Calculated properties

[r²SCAN with HSE06 band edges] Ca2ZnO3 in Cmc21, Ca on Zn's site, in the growth that favours it most: E_form (EF at midgap) = 0.49 eV